Calculated properties

Σ19 (331)[11̄0] symmetric tilt grain boundary in CsCl-type NiAl by RPBE (remark: not checked against measurements; a lower structure may exist) -> grain boundary energy 1.130 J/m²
α-Al₂O₃, complex of a Ge-on-Al substitution and a C-on-Al substitution, charge +2, atom: Ge with 6 O at 1.87 to 1.93 Å, part of the defect by r2SCAN ΔSCF (remark: such values missed their lab check) -> core-level Ge 2p binding-energy shift (relative to Ge on Al's site at charge +1) -0.39 eV, initial-state part of the Ge 2p shift (relative to Ge on Al's site at charge +1) -0.45 eV, final-state (screening) part of the Ge 2p shift (relative to Ge on Al's site at charge +1) 0.06 eV
TiCl₄ on the GaAs(100) 2×2 reconstruction, As-dimer terminated, one H per dimer, coverage 0.78 per nm², intact by rev-vdW-DF2//r2SCAN+rVV10 (remark: not checked against measurements) -> adsorption energy (negative if bound) -0.57 eV
α-N₄Si₃ (P31c, #159), Cr-on-Si substitution, on the 6c site with 4 N neighbours at a mean 1.74 Å, in the growth that favours it most, with chemical potentials relative to the elements of -0.72 eV for Cr and -1.6 eV for Si by r2SCAN with HSE06 band edges (remark: not checked against measurements) -> formation energy with Fermi level at valence band top (charge +2) 0.68 eV, formation energy with Fermi level at valence band top (charge +1) 0.77 eV, formation energy with Fermi level at valence band top (charge 0) 1.66 eV, formation energy with Fermi level at valence band top (charge -1) 5.05 eV, formation energy with Fermi level in mid gap 1.66 eV
a-HfO₂ with a surface OH coverage of 6.7 per nm², pyridine adsorbed, 1.19 nm² cell by transition-state theory on rev-vdW-DF2//r2SCAN+rVV10 (remark: not checked against measurements; one patch of a glass that a learned potential made) -> Arrhenius activation energy of molecular desorption (250 °C) 1.06 eV, log10 of the rate constant of molecular desorption in s⁻¹ (150 °C) 4.3, log10 of the rate constant of molecular desorption in s⁻¹ (250 °C) 6.8, log10 of the rate constant of molecular desorption in s⁻¹ (350 °C) 8.4, log10 of the rate constant of molecular desorption in s⁻¹ (450 °C) 9.6
perovskite-type CaTiO₃ in which tin replaces 3 of the titanium atoms in 8 formula units, one quasi-random cell, stress-free, space group P1, pseudocubic axes a ≤ b ≤ c by PBEsol (remark: not checked against measurements) -> lattice constant a 3.851 Å, lattice constant b 3.867 Å, lattice constant c 3.871 Å, volume per formula unit 57.62 Å³, mean bond angle at the anions that join octahedra 150.3 degrees, largest deviation of a cell angle from 90° 1.5 degrees
gaseous GeCl2(OiPr), name: dichloro(isopropoxo)germanium by ωB97M-V//ωB97X-D3(BJ) -> change in the anion's energy on relaxing from the neutral's geometry -1.14 eV
NiSi (Pnma, #62), interstitial S, S takes a site of Ni and pushes that atom out, under 1 bar each of H2S and H2, if no compound forms by r2SCAN+rVV10 on rescaled r2SCAN geometries (remark: not checked against measurements) -> log10 of the solubility in S atoms per host atom (100 °C) -51.4, log10 of the solubility in S atoms per host atom (400 °C) -29.7, log10 of the solubility in S atoms per host atom (800 °C) -19.6
the gas-phase dissociative ionization e⁻ + AlHEt2 → AlEt2⁺ + H + 2 e⁻ by B2GP-PLYP-D3(BJ)//ωB97X-D3(BJ) (remark: not checked against measurements) -> thermochemical threshold energy at 0 K 9.50 eV
free-standing ZrO₂ slab (parent phase: polar orthorhombic Pca21, orientation: (001), cation layers: 4), polar axis c, with 2 H2O taken up on each face per 27 Å² cell, faces named by its polarization as cut by HSE06 on r2SCAN+rVV10 geometries (remark: not checked against measurements; the film left that phase as it relaxed, and what it became depends on the search; sensitive to the arrangement of H) -> vacuum level at the polarization's positive face minus that at its negative face -0.02 eV
vacancy-compensated HfO₂:Sr (space group Pca21, 6.25 at.% Sr on a cation basis, 3.12% of O sites empty, dopants filling neighboring cation planes ⊥ c in turn), stress-free, Hf30Sr2O62 cell by LDA -> mean static permittivity (at fixed strain) 22.6, static permittivity along the long axis a (at fixed strain) 20.2, static permittivity along b (at fixed strain) 22.7, static permittivity along the polar axis c (at fixed strain) 24.9
wurtzite-type AlN with boron on 25% of the cation sites, segregated to every second (0001) plane, stress-free, Al36B12N48 cell, single domain by HSE06 (remark: not checked against measurements) -> piezoelectric constant e33 1.56 C/m², piezoelectric constant e31 -0.42 C/m², piezoelectric constant e15 -0.25 C/m², piezoelectric constant e31,f of a clamped film -0.88 C/m²
gas-phase electron-impact dissociative ionization e + HfCl₄(OH₂) → HfCl₄⁺ + H₂O + 2e by r2SCAN-D4//ωB97X-D3(BJ) (remark: not checked against measurements) -> thermochemical threshold energy at 0 K 11.82 eV
NiPdTe (Pnma, #62), r2SCAN structure, axes b < c < a by r2SCAN + Boltzmann transport with a constant mean free path (remark: not checked against measurements) -> transverse orbital magnetoresistance Δρ/ρ (averaged over three axes, with field times mean free path at 100 T nm) 2.5 %, transverse orbital magnetoresistance Δρ/ρ (averaged over three axes, with field times mean free path at 1000 T nm) 51 %, longitudinal orbital magnetoresistance Δρ/ρ (averaged over three axes, with field times mean free path at 100 T nm) 1.8 %, longitudinal orbital magnetoresistance Δρ/ρ (averaged over three axes, with field times mean free path at 1000 T nm) 32 %
an isolated pair of neutral Li and S atoms, lowest electronic state found, classical scattering by the repulsive part of the potential, by centre-of-mass energy by scalar-relativistic LDA (remark: not checked against measurements) -> momentum-transfer cross section (at 100 eV) 1.37 Å², momentum-transfer cross section (at 300 eV) 0.667 Å², momentum-transfer cross section (at 1000 eV) 0.246 Å², momentum-transfer cross section (at 3000 eV) 0.0760 Å²
bare tungsten(110), reaction HfCp(OMe)3 → C8H13HfO3* + H* (by C-H scission; HfCp(OMe)3 = (cyclopentadienyl)trimethoxohafnium) at a full inhibitor layer of (dimethylamino)trimethylsilane (bound by SiMe3(NMe2) → SiC5H14N* + ½ H2; 2.0 per nm²), less one molecule per cell,, 1.48 nm² cell, gas at 10 Pa by transition-state theory on r2SCAN+rVV10 (remark: not checked against measurements; with estimated vibrations) -> Arrhenius activation energy of the reaction from the adsorbed state (250 °C) 0.72 eV, log10 of the prefactor of the reaction from the adsorbed state in s⁻¹ (250 °C) 13.1, log10 of the rate constant of the reaction from the adsorbed state in s⁻¹ (250 °C) 6.1, log10 of the reaction probability per collision (250 °C) 0.0
Si_Al substitution in the TaN(001)/amorphous Al₂O₃/TaN(001) sandwich containing 4.8 extra O per nm², 2.9 Å from the electrode's outer plane at interface 1, at a site bonded to 4 O, 8.0×10¹³ per cm² by HSE06 (remark: one site in one model; includes a wider rearrangement of the stack; a hybrid's energy for a metal is a doubtful reference; not checked against measurements) -> formation energy at the electrode's Fermi level (against Si and fcc Al) 1.40 eV
glassy MgAl₂O₄, reaction Al-O + H2O → Al-OH + H-O of one molecule with one Al-O bond, at one 1.83 Å bond picked for a low transition state, with the attacked Al bonded to 4 O, and the leaving O to 3 Al at angles of 112° and 131° to the bond by transition-state theory on r2SCAN+rVV10 (remark: not checked against measurements; a learned potential made the glass; other bonds change too; the search is unsure in glasses with a metal; includes a lasting rearrangement of the glass; no tunnelling or back reaction) -> log10 of the rate per bond in s⁻¹ (in equilibrium with the gas at 1 bar, 400 °C) 4.9, log10 of the rate per bond in s⁻¹ (in equilibrium with the gas at 1 bar, 900 °C) 4.7
surface reaction SiH₄* → SiH₃* + H* on the Si-terminated MnP-type RhSi(011) surface (axes b < a < c) by rev-vdW-DF2 -> Si-H distance in the transition state (breaking bond) 1.60 Å, magnitude of the transition state's imaginary frequency (rigid slab) 74 cm-1, net Bader charge on the adsorbate in the transition state 0.02 e, zero-point correction to the forward barrier -0.01 eV
single Ir atom adsorbed on Ta(110) at a biaxial strain of −1.5% by transition-state theory on r2SCAN+rVV10 (remark: not checked against measurements) -> rate per path of hopping in the easiest direction (25 °C) 0.18 s⁻¹, rate per path of hopping in the easiest direction (100 °C) 70 s⁻¹, rate per path of hopping in the easiest direction (250 °C) 61000 s⁻¹, rate per path of hopping in the easiest direction (400 °C) 2.6e+06 s⁻¹
model native oxide of Mo: a-MoO₃, 4.1 OH nm⁻², reaction Mo(cht)(CO)3 → Mo(cht)(CO)2* + CO (Mo(cht)(CO)3 = tricarbonyl(cycloheptatriene)molybdenum), 1.46 nm² cell, gas at 10 Pa by transition-state theory on optB88-vdW//r2SCAN+rVV10 (remark: r2SCAN+rVV10 missed its lab check on sticking probabilities; an electron probably moves on adsorption; an upper limit; from a constrained structure, not a true saddle; one patch of a glass that a learned potential made; with estimated vibrations) -> log10 of the net rate per site in s⁻¹, ignoring competing reactions (150 °C) 2.4, log10 of the net rate per site in s⁻¹, ignoring competing reactions (250 °C) 2.8, log10 of the net rate per site in s⁻¹, ignoring competing reactions (350 °C) 2.5, log10 of the net rate per site in s⁻¹, ignoring competing reactions (450 °C) 2.3
gas-phase reaction MgCp(OEt) → MgCp + OEt by r2SCAN-D4//PBE0-D3(BJ) (remark: not checked against measurements) -> bond dissociation enthalpy at 298 K 367.8 kJ/mol
CNHC/Ni(111) adsorption system by rev-vdW-DF2 -> net Bader charge on the adsorbate -0.71 e, work function change on adsorption (one adsorbate per 0.85 nm²) -0.60 eV, highest harmonic wavenumber of the adsorbate 3341 cm-1
P-doped SiGe (F-43m, 8.7×10²⁰ cm⁻³, 3.7% of Si sites substituted), ordered alloy, periodic array of neutral dopants, at the undoped r2SCAN lattice, no spin-orbit coupling by TASK on r2SCAN geometries (remark: the same calculation in HSE06 missed its lab check) -> computed change in the band gap on doping (between the host-like band edges) -0.010 eV